Computed values

Calculations on K2NiF4-type dibarium stannate with r2SCAN, without spin-orbit coupling, at 300 K yield a DOS effective mass of electrons mde of 0.40 mₑ and a hole DOS mass of 5.87 mₑ. Calculations on CdIn2GeN4 (I-42m) with r2SCAN, without spin-orbit coupling, at 300 K yield a DOS effective mass of electrons mde of 0.07 mₑ and a hole DOS mass of 1.49 mₑ.